Computed values

When Ga3Al2As3PSb [C2] is calculated with B1WC (remark: doubtful: it includes the strain energy of another functional's geometry), the mixing enthalpy with respect to Imm2 Ga3Al2P4Sb and Imm2 Ga3Al2As4Sb is 3.226 meV/atom.